DFT results

Q: What does r²SCAN+rVV10 give for molybdenum oxytetrachloride in P1̄, No. 2?
A: The lattice energy is 110.4 kJ/mol.